DFT results

crystal & space group & method & magnetic moment per atom [μB/atom] \\
\hline
W3Fe3C & Fd-3m & revTPSS & 0.0 \\
Ag16Cd7ZrSi8O32 & P1 & r2SCAN meta-GGA & 0.0 \\